{"compound": "tetragonal AsCaFRu", "space_group": "P4/nmm, #129", "method": "PET-MAD-S 1.6 (machine-learned potential)", "lowest optical-branch frequency at the BZ center (negative for an imaginary mode) [cm-1]": 83.71}
{"compound": "orthorhombic Ag2GeSTe2", "space_group": "Cmc2_1, #36", "method": "PBEsol", "lowest optical-branch frequency at the BZ center (negative for an imaginary mode) [cm-1]": 24.61}
{"compound": "rhombohedral Co2Fe5", "space_group": "R-3m, #166", "method": "MACE-MPA-0 (machine-learned potential)", "lowest optical-branch frequency at the BZ center (negative for an imaginary mode) [cm-1]": 173.7}
{"compound": "trigonal Al2CNTa4", "space_group": "P-3m1, #164", "method": "PBEsol", "lowest optical-branch frequency at the BZ center (negative for an imaginary mode) [cm-1]": 63.89}
{"compound": "orthorhombic AsFe5", "space_group": "Cmmm, #65", "method": "PET-OMat-S (machine-learned potential)", "lowest optical-branch frequency at the BZ center (negative for an imaginary mode) [cm-1]": 90.20}
{"compound": "Ca2AuGa", "space_group": "P4/mmm", "method": "PBEsol", "lowest optical-branch frequency at the BZ center (negative for an imaginary mode) [cm-1]": 73.50}
{"compound": "tetragonal CuRh3", "space_group": "I4/mmm, #139", "method": "PBEsol", "lowest optical-branch frequency at the BZ center (negative for an imaginary mode) [cm-1]": 106.4}
{"compound": "monoclinic As2Ba6Pt", "space_group": "C2/m, #12", "method": "PBEsol", "lowest optical-branch frequency at the BZ center (negative for an imaginary mode) [cm-1]": 28.43}
{"compound": "Ta5Ru6Pt", "space_group": "Immm", "method": "MACE-MPA-0 (machine-learned potential)", "lowest optical-branch frequency at the BZ center (negative for an imaginary mode) [cm-1]": 85.05}
{"compound": "orthorhombic Au2BiSn", "space_group": "Pmmn, #59", "method": "PBEsol", "lowest optical-branch frequency at the BZ center (negative for an imaginary mode) [cm-1]": 21.12}
{"compound": "trigonal Mn2O6Zn", "space_group": "P-31m, #162", "method": "PBEsol", "lowest optical-branch frequency at the BZ center (negative for an imaginary mode) [cm-1]": 150.0}
{"compound": "orthorhombic HfLa2Pt2Zr", "space_group": "Ibam, #72", "method": "PET-MAD-S 1.6 (machine-learned potential)", "lowest optical-branch frequency at the BZ center (negative for an imaginary mode) [cm-1]": 46.82}
{"compound": "Cu2InAlTe4", "space_group": "I-4", "method": "PBEsol", "lowest optical-branch frequency at the BZ center (negative for an imaginary mode) [cm-1]": 52.23}
{"compound": "orthorhombic LaMgNO", "space_group": "Pca2_1, #29", "method": "PBEsol", "lowest optical-branch frequency at the BZ center (negative for an imaginary mode) [cm-1]": 98.91}
{"compound": "hexagonal GeRuTa", "space_group": "P-6m2, #187", "method": "GAM", "lowest optical-branch frequency at the BZ center (negative for an imaginary mode) [cm-1]": 102.7}
{"compound": "tetragonal Fe5Ni2PdPt2", "space_group": "P4/mmm, #123", "method": "PET-OMat-S (machine-learned potential)", "lowest optical-branch frequency at the BZ center (negative for an imaginary mode) [cm-1]": 52.00}
{"compound": "orthorhombic CHf2N2Nb2", "space_group": "Imm2, #44", "method": "PET-OMAD-S (machine-learned potential)", "lowest optical-branch frequency at the BZ center (negative for an imaginary mode) [cm-1]": 129.2}
{"compound": "Ga2AlN2As", "space_group": "Imm2", "method": "PBEsol", "lowest optical-branch frequency at the BZ center (negative for an imaginary mode) [cm-1]": 99.42}
{"compound": "trigonal Cl2PRh", "space_group": "P3m1, #156", "method": "rVV10", "lowest optical-branch frequency at the BZ center (negative for an imaginary mode) [cm-1]": 102.8}
{"compound": "hexagonal GaNiTa", "space_group": "P-62m, #189", "method": "PBEsol", "lowest optical-branch frequency at the BZ center (negative for an imaginary mode) [cm-1]": 75.38}
{"compound": "tetragonal CoCuNi", "space_group": "P4/nmm, #129", "method": "PBEsol", "lowest optical-branch frequency at the BZ center (negative for an imaginary mode) [cm-1]": 109.5}
{"compound": "Mg4La3", "space_group": "I4/mmm", "method": "MACE-MPA-0 (machine-learned potential)", "lowest optical-branch frequency at the BZ center (negative for an imaginary mode) [cm-1]": 42.93}
{"compound": "tetragonal Cr4Fe5", "space_group": "I4/mmm, #139", "method": "PET-OMat-S (machine-learned potential)", "lowest optical-branch frequency at the BZ center (negative for an imaginary mode) [cm-1]": 139.4}
{"compound": "tetragonal ScZn3Zr2", "space_group": "P4/mmm, #123", "method": "PET-MAD-S 1.6 (machine-learned potential)", "lowest optical-branch frequency at the BZ center (negative for an imaginary mode) [cm-1]": 89.07}
{"compound": "tetragonal CoPt", "space_group": "P4/nmm, #129", "method": "PBEsol", "lowest optical-branch frequency at the BZ center (negative for an imaginary mode) [cm-1]": 90.56}
{"compound": "tetragonal Ir5Mo4V", "space_group": "P4/mmm, #123", "method": "PET-OMAD-S (machine-learned potential)", "lowest optical-branch frequency at the BZ center (negative for an imaginary mode) [cm-1]": 54.00}
{"compound": "Sr2CaO3", "space_group": "P-3m1", "method": "PBEsol", "lowest optical-branch frequency at the BZ center (negative for an imaginary mode) [cm-1]": 98.38}
{"compound": "rhombohedral Ga8MgPd6", "space_group": "R-3, #148", "method": "PBEsol", "lowest optical-branch frequency at the BZ center (negative for an imaginary mode) [cm-1]": 69.68}
{"compound": "orthorhombic Fe2O6PbSn", "space_group": "Pmn2_1, #31", "method": "SevenNet-l3i5 (machine-learned potential)", "remark": "not the ground state", "lowest optical-branch frequency at the BZ center (negative for an imaginary mode) [cm-1]": 62.85}
{"compound": "tetragonal CrHf2In", "space_group": "P4/mmm, #123", "method": "PET-OMat-S (machine-learned potential)", "lowest optical-branch frequency at the BZ center (negative for an imaginary mode) [cm-1]": 74.22}
{"compound": "monoclinic Pb4SSe4Sn", "space_group": "C2/m, #12", "method": "PBEsol", "lowest optical-branch frequency at the BZ center (negative for an imaginary mode) [cm-1]": 41.34}
{"compound": "BaIrCu", "space_group": "C2/m", "method": "PBEsol", "lowest optical-branch frequency at the BZ center (negative for an imaginary mode) [cm-1]": 62.20}